DFT results

Calculations on In6N4PAs (P3m1, #156) (at a pressure of 6 GPa) with vdW-DF-C09 yield a volume of 18.2 Å³/atom.